Al2NP (P3m1), -1.2% uniaxial strain along [1-100] by PET-OMAD-S (machine-learned potential) => lowest optical phonon at the zone centre (negative if imaginary) 157.0 cm⁻¹
HfTiO4 (I-4m2), +2.4% biaxial strain in the (001) plane by DFT-LDA (remark: doubtful) => lowest optical phonon at the zone centre (negative if imaginary) -170.8 cm⁻¹
MgTe (P6422) by MACE-MPA-0 (machine-learned potential) => lowest optical phonon at the zone centre (negative if imaginary) 34.67 cm⁻¹
TaHf5CN5 (P3m1) by PET-OMAD-S (machine-learned potential) => lowest optical phonon at the zone centre (negative if imaginary) 70.34 cm⁻¹
MoFe6Co (P-6m2) by MACE-MPA-0 (machine-learned potential) => lowest optical phonon at the zone centre (negative if imaginary) 57.55 cm⁻¹
pyrargyrite (Ag3SbS3) (R3c) by r²SCAN => lowest optical phonon at the zone centre (negative if imaginary) 15.24 cm⁻¹, mean electronic relative permittivity 7.943, long-wavelength refractive index (mean over directions) 2.818; vs expt.: refractive index = 3.1 (pyrargyrite, at 589 nm)
beta-InSe by r2SCAN+D3(BJ) => lowest optical phonon at the zone centre (negative if imaginary) 17.57 cm⁻¹
PtHgPb4 (I422) by SevenNet-0 (machine-learned potential) => lowest optical phonon at the zone centre (negative if imaginary) -30.42 cm⁻¹